Computed values

Formula	Symmetry	Case	Theory	Remark	Result
conversion of adsorbed MoO2I2 and adsorbed silicon into adsorbed MoO2I and adsorbed SiI on Mo(110)	-	-	harmonic transition-state theory on r²SCAN+rVV10//rev-vdW-DF2	the same calculation in rev-vdW-DF2 missed its lab check on barriers	log10 of the forward rate constant in site⁻¹ s⁻¹ at 200 °C and unit coverages -3.3; log10 of the forward rate constant in site⁻¹ s⁻¹ at 300 °C and unit coverages -0.4; log10 of the forward rate constant in site⁻¹ s⁻¹ at 400 °C and unit coverages 1.6
gas-phase dissociation BMe2(OH) → BMe(OH) + CH3	-	-	PBE0-D3(BJ)//ωB97X-D3(BJ)	not checked against measurements	D_0 4.28 eV
shorted MIM structure with cobalt-terminated CoAl(001) plates and a (001)-oriented P4mm BaTiO3 insulator	-	16 cation planes thick, ending in TiO2 below and BaO above, CsCl-type CoAl strained to fit the film, abrupt single-domain model, polarized away from the top interface	RPBE on r²SCAN+rVV10 geometries	the same calculation in HSE06 missed its lab check; sensitive to spin; carriers spilled into the film in r2SCAN+rVV10, so barriers and fields reflect a pinned band edge, not the interface	Schottky barrier for electrons ΦBn (P away from the contact) 0.43 eV; electron Schottky barrier height with polarization pointing toward the interface -0.15 eV; p-type Schottky barrier with polarisation pointing away from the interface 1.47 eV; Φp (P pointing toward the interface) 2.04 eV
TaBr5 + Al(CH3)2Cl → TaBr4Cl + Al(CH3)2Br (gas-phase ligand exchange)	-	-	collision-limit rate theory on CCSD(T)//ωB97X-D3(BJ)	not checked against measurements; no saddle was found, and the real rate may be far lower	upper bound on log10(k∞/cm³ molecule⁻¹ s⁻¹) at 100 °C -9.8; upper bound on log10(k∞/cm³ molecule⁻¹ s⁻¹) at 200 °C -9.7; upper bound on log10(k∞/cm³ molecule⁻¹ s⁻¹) at 300 °C -9.7; upper bound on log10(k∞/cm³ molecule⁻¹ s⁻¹) at 400 °C -9.6
beta-N4Si3	-	carbon-for-nitrogen substitution (CN), N site at Wyckoff 2c (C3 axis), q = 0, 1 unpaired e⁻, 1×10²⁰ defects/cm³	r²SCAN + T-matrix and Boltzmann transport	this method missed its lab check; leaves out scattering by the defect's spin or reorientation; this method makes the pure crystal's conductivity far too high	average rate of phonon scattering by defects at 2 THz 0.093 ns⁻¹; average rate of phonon scattering by defects at 3 THz 0.97 ns⁻¹; average rate of phonon scattering by defects at 4 THz 1.5 ns⁻¹; average rate of phonon scattering by defects at 6 THz 20 ns⁻¹; average rate of phonon scattering by defects at 8 THz 23 ns⁻¹; average rate of phonon scattering by defects at 12 THz 16 ns⁻¹
non-crystalline InGaZnO4	-	O atom (bonded to 2 In and 1 Ga; 3.90 Å from the defect) at interstitial H (charge +1; as a hydroxyl; nearest metals In at 2.4 Å, In at 2.6 Å, Ga at 2.9 Å, In at 3.0 Å and Ga at 3.1 Å)	LAK on r²SCAN geometries	such values missed their lab check; a learned potential made the glass	¹⁷O C_Q 4.46 MHz
slab model of the orthorhombic Pca21 HfO2 (001) surface (free-standing, 8 cation layers)	-	polar axis along c, 1×2 supercell, 1 O²⁻ transferred from the negative to the positive surface per 52 Å²	r²SCAN+rVV10	not checked against measurements	separation of cation layers 1 and 2 (layer 1 at the face with positive polarization charge) 2.552 Å; separation of cation layers 2 and 3 (layer 1 at the face with positive polarization charge) 2.484 Å; separation of cation layers 3 and 4 (layer 1 at the face with positive polarization charge) 2.492 Å; separation of cation layers 4 and 5 (layer 1 at the face with positive polarization charge) 2.515 Å; separation of cation layers 5 and 6 (layer 1 at the face with positive polarization charge) 2.513 Å; separation of cation layers 6 and 7 (layer 1 at the face with positive polarization charge) 2.531 Å
Al3Hf	I4/mmm	Al-Hf divacancy, D022 structure	DFT-PBEsol	the same calculation in r2SCAN missed its lab check on diffusion in compounds	E_f,eff (300 °C, stoichiometric composition) 3.86 eV
amorphous In-Ga mixed oxide with a molar In-to-Ga ratio of 3:1	-	O atom (bonded to 3 In at 1.98 to 2.07 Å), defect-free, melt-quenched sample 2	HSE06 on r²SCAN geometries	such values missed their lab check; a learned potential made the glass	¹⁷O C_Q 5.83 MHz
gas-phase DEA pathway of SnCl(OH) with SnCl⁻ as the ionic fragment and OH as the neutral fragment	-	-	ωB97M-V//ωB97X-D3(BJ)	not checked against measurements	Eth (thermochemical, 0 K) 2.68 eV
amorphous In-Ga mixed oxide with a molar In-to-Ga ratio of 1:1	-	O atom (bonded to 3 In; 2.45 Å from the defect) at an O vacancy (charge 0; the missing O was bonded to 3 In and 1 Ga; nearest metals Ga at 1.7 Å, In at 2.0 Å, In at 2.5 Å, In at 2.7 Å and In at 3.2 Å)	DFT-r2SCAN	not checked against measurements; a learned potential made the glass; it may ionize in a larger cell; with the core hole its sign may differ	initial-state O 1s binding energy relative to the average for oxygen in the defect-free film -0.25 eV; initial-state oxygen 1s core-electron binding energy minus that of the same atom without the defect 0.25 eV
gaseous (SiH2O)3	-	name: cyclotrisiloxane	binary-encounter-Bethe (BEB) theory on Hartree-Fock orbitals with an ωB97M-V threshold	not checked against measurements	electron-impact TICS at 100 eV 12.9 Å²; electron-impact TICS at 200 eV 10.5 Å²; electron-impact TICS at 500 eV 6.30 Å²; electron-impact TICS at 1000 eV 3.85 Å²